Within r²SCAN with HSE06 band edges, substitutional yttrium on the gallium site (Y_Ga) in corundum-type Ga2O3 (optimal growth conditions for doping, Y at -5.18 eV and Ga at -0.17 eV on a chemical-potential scale where the pure elements are 0) (remark: not checked against measurements) is found to have a formation energy (charge +2, Fermi level at VBM) of 1.29 eV, a formation energy (charge 0, Fermi level at VBM) of 1.90 eV and a defect formation energy E^f for a mid-gap Fermi level of 1.90 eV.

Within r²SCAN with HSE06 band edges, substitutional erbium on the aluminum site (Er_Al) in cubic ordered Ga0.25Al0.75P in P-43m (atomically ordered alloy, growth limit most favourable to defect formation, erbium and aluminum chemical potentials of -2.61 and -0.44 eV, respectively, measured from the elements) (remark: the defect may not keep this charge in a larger cell; the guest's 4f shell is frozen; not checked against measurements) is found to have a formation energy (charge +1, Fermi level at VBM) of 2.65 eV and a formation energy (charge -1, Fermi level at VBM) of 4.96 eV.

Substitutional antimony on the zirconium site (Sb_Zr) in triclinic ordered Hf0.5Zr0.5O2 in P-1 (atomically ordered alloy, growth limit most favourable to defect formation, antimony and zirconium chemical potentials of -0.57 and -7.32 eV, respectively, measured from the elements) was studied in r²SCAN with HSE06 band edges (remark: not checked against measurements), where its formation energy (charge +1, Fermi level at VBM) equals -2.06 eV, its formation energy (charge 0, Fermi level at VBM) equals 1.29 eV, its formation energy (charge -1, Fermi level at VBM) equals 4.19 eV and its defect formation energy E^f for a mid-gap Fermi level equals 0.63 eV.

Within r²SCAN with HSE06 band edges, phosphorus at an interstitial site (P_i) in cubic MgO in Fm-3m (at the chemical-potential limit giving the lowest formation energy, Δμ(P) = 0 eV (elemental reference)) (remark: a lower state may be missing; not checked against measurements) is found to have a formation energy (charge +2, Fermi level at VBM) of 3.58 eV, a formation energy (charge 0, Fermi level at VBM) of 10.26 eV and a formation energy (charge -1, Fermi level at VBM) of 14.27 eV.

Within r²SCAN with HSE06 band edges, fluorine at an interstitial site (F_i) in rhombohedral GaInZnO4 in R3m (at the chemical-potential limit giving the lowest formation energy, Δμ(F) = -2.84 eV (elemental reference)) (remark: a lower state may be missing; not checked against measurements) is found to have a formation energy (charge -1, Fermi level at VBM) of 4.32 eV and a defect formation energy E^f for a mid-gap Fermi level of 2.81 eV.

Substitutional silver on the tungsten site (Ag_W) in 2H-WSe2 (chemical potentials referenced to the elemental phases) was studied in HSE06 (remark: a hybrid suits this metal reservoir poorly; not checked against measurements), where its formation energy (charge +1, Fermi level at VBM) equals 5.62 eV and its formation energy (charge -2, Fermi level at VBM) equals 7.64 eV.

Interstitial Mo in ceria (CeO2) in Fm-3m (in the growth that favours it most, with chemical potentials relative to the elements of -0.04 eV for Mo) was studied in r²SCAN with HSE06 band edges (remark: a lower state may be missing; an unsure finite-size correction; not checked against measurements), where its formation energy (charge +6, Fermi level at VBM) equals -10.17 eV, its formation energy (charge +5, Fermi level at VBM) equals -8.94 eV and its formation energy (charge +4, Fermi level at VBM) equals -7.92 eV.

Within r²SCAN with HSE06 band edges, Bi on Si's site in alpha-quartz SiO2 in P3221 (in the growth that favours it most, with chemical potentials relative to the elements of -1.9 eV for Bi and -6.86 eV for Si) (remark: not converged with the cell's size; not checked against measurements) is found to have a formation energy (charge +1, Fermi level at VBM) of 1.29 eV, a formation energy (charge -1, Fermi level at VBM) of 6.59 eV, a formation energy (charge -2, Fermi level at VBM) of 14.45 eV and a defect formation energy E^f for a mid-gap Fermi level of 2.69 eV.

Magnesium at an interstitial site (Mg_i) in zincblende AlAs (chemical potentials referenced to the elemental phases) was studied in HSE06 (remark: a lower state may be missing; the guest may have taken a host atom's site; not checked against measurements), where its formation energy (charge 0, Fermi level at VBM) equals 2.56 eV.

Tantalum at an interstitial site (Ta_i) in α-Si3N4 (at the chemical-potential limit giving the lowest formation energy, Δμ(Ta) = -0.8 eV (elemental reference)) was studied in r²SCAN with HSE06 band edges (remark: a lower state may be missing; the defect may not keep this charge in a larger cell; an unsure finite-size correction; not checked against measurements), where its formation energy (charge +5, Fermi level at VBM) equals -1.06 eV.

Within r²SCAN with HSE06 band edges + a polaron self-interaction correction, B on Hf's site in HfSiO4 in I41/amd (in the growth that favours it most, with chemical potentials relative to the elements of -4.7 eV for B and -9.45 eV for Hf) (remark: not checked against measurements) is found to have a formation energy (charge 0, Fermi level at VBM) of 5.29 eV.

Within r²SCAN+rVV10 with HSE06 band edges, P on Se's site in wurtzite CdSe in P63mc (in the growth that favours it most, with chemical potentials relative to the elements of -0.24 eV for P and -1.41 eV for Se) (remark: an unsure finite-size correction; not checked against measurements) is found to have a formation energy (charge +5, Fermi level at VBM) of 1.82 eV.

Substitutional titanium on the tungsten site (Ti_W) in monoclinic WO3 in P2_1/c (optimal growth conditions for doping, Ti at -7.8 eV and W at -5.96 eV on a chemical-potential scale where the pure elements are 0) was studied in r²SCAN with HSE06 band edges (remark: not checked against measurements), where its formation energy (charge +2, Fermi level at VBM) equals 0.89 eV, its formation energy (charge +1, Fermi level at VBM) equals 1.77 eV, its formation energy (charge -1, Fermi level at VBM) equals 4.67 eV and its formation energy (charge -2, Fermi level at VBM) equals 5.68 eV.

Tantalum at an interstitial site (Ta_i) in sphalerite ZnSe (at the chemical-potential limit giving the lowest formation energy, Δμ(Ta) = -0.06 eV (elemental reference)) was studied in r²SCAN with HSE06 band edges (remark: a lower state may be missing; not checked against measurements), where its formation energy (charge +2, Fermi level at VBM) equals 1.25 eV, its formation energy (charge +1, Fermi level at VBM) equals 3.18 eV and its defect formation energy E^f for a mid-gap Fermi level equals 3.67 eV.

Interstitial K in wurtzite AlN in P63mc (in the growth that favours it most, with chemical potentials relative to the elements of 0 eV for K) was studied in r²SCAN with HSE06 band edges (remark: a lower state may be missing; not checked against measurements), where its formation energy (charge +1, Fermi level at VBM) equals 6.23 eV and its defect formation energy E^f for a mid-gap Fermi level equals 9.03 eV.

Within r²SCAN with HSE06 band edges, tantalum at an interstitial site (Ta_i) in cubic Y2O3 in Ia-3 (at the chemical-potential limit giving the lowest formation energy, Δμ(Ta) = 0 eV (elemental reference)) (remark: a lower state may be missing; not checked against measurements) is found to have a formation energy (charge +2, Fermi level at VBM) of -2.31 eV, a formation energy (charge +1, Fermi level at VBM) of 1.88 eV, a formation energy (charge 0, Fermi level at VBM) of 6.38 eV and a formation energy (charge -1, Fermi level at VBM) of 11.40 eV.